Formula; Case; Theory; Remark; Reorganization energy in charge state +3, from the optimized geometry of charge state +2 [eV]; Huang–Rhys factor in charge state +3, starting from the geometry of charge state +2; Effective phonon energy at charge +3, +3/+2 configuration coordinate [meV]; Reorganization energy in charge state +2, from the optimized geometry of charge state +3 [eV]; Huang–Rhys factor in charge state +2, starting from the geometry of charge state +3; Effective phonon energy at charge +2, +3/+2 configuration coordinate [meV]
monoclinic HfO2; S_O defect, on the O site with 3 Hf neighbours at a mean 2.08 Å, net spin 1 μB at charge +3 and 0 μB at charge +2; DFT-HSE06; "it has rearranged away from the named sites; one charge is never the lowest (negative U); such values missed their lab check"; 1.16; 28; 36; 1.49; 47; 28